Simulation summary

clean TiN(100) versus amorphous SiO2 with a surface OH density of 4.1 per nm², initial uptake of tricarbonyl(cycloheptatriene)molybdenum after the inhibitor butanal (100 Pa; a full layer wherever it stays), P_prec = 10 Pa
functional: transition-state theory on rev-vdW-DF2//r2SCAN+rVV10 (no better than guessing on published processes)
remark: this method missed its lab check on sticking probabilities; first steps on ideal surfaces, not a film's selectivity; one patch of a glass that a learned potential made; the limits are for a further step that takes 1 s or no time; the slab has a lower form; this approach missed its lab check on selectivity; uptake on SiO2 may be too low; uptake on TiN(100) may be too low
lower limit of log10 of the uptake rate on TiN(100) over that on SiO2 (150 °C): -34.9
lower limit of log10 of the uptake rate on TiN(100) over that on SiO2 (250 °C): -28.6
lower limit of log10 of the uptake rate on TiN(100) over that on SiO2 (350 °C): -24.3
upper limit of log10 of the uptake rate on TiN(100) over that on SiO2 (150 °C): -33.1
upper limit of log10 of the uptake rate on TiN(100) over that on SiO2 (250 °C): -24.7
upper limit of log10 of the uptake rate on TiN(100) over that on SiO2 (350 °C): -19.0